crystal; space group; method; result
Ce3CuSiS7; P63; r2SCAN meta-GGA; on-site magnetic moment m_Ce 0.99 Bohr magnetons
trigonal KAgTeBr6; P312; r²SCAN+rVV10; energy separation between the two highest valence bands 0.00 eV
tetragonal YIr4B4; P4_2/n; r2SCAN meta-GGA; calculated bandgap energy 0.00 eV
tetragonal Zr4NbTe4; I4/m; r2SCAN meta-GGA; "EFG tensor eigenvalue Vzz for Zr -4.46 ×10²¹ V/m²; Zr quadrupolar asymmetry parameter ηQ 0.07; magnitude of the Zr quadrupole coupling constant 19.0 MHz; highest ν_NQR(Zr) 5.68 MHz; EFG tensor eigenvalue Vzz for Nb -10.4 ×10²¹ V/m²; Nb quadrupolar asymmetry parameter ηQ 0.00"
Ta4Mo3Fe; Pmmm; r2SCAN meta-GGA; absolute value of the spin moment μS at the Fe site (SOC included) 1.62 Bohr magnetons
cubic Sr2GaRuO6; Fm-3m; r2SCAN meta-GGA; "magnitude of the Ga quadrupole coupling constant 0.048 MHz; highest ν_NQR(Ga) 0.024 MHz; EFG tensor eigenvalue Vzz for Ru -0.145 ×10²¹ V/m²; Ru quadrupolar asymmetry parameter ηQ 0.00; magnitude of the Ru quadrupole coupling constant 1.61 MHz; highest ν_NQR(Ru) 0.483 MHz"
orthorhombic NbNiAl; Amm2; r2SCAN meta-GGA; formation energy per atom -0.47 eV per atom
Ba2AgBi; Fm-3m; r²SCAN+rVV10; "Bi 6p orbital occupancy per atom 4.8; occupied Bi 6p band center relative to the valence band maximum -1.69 eV"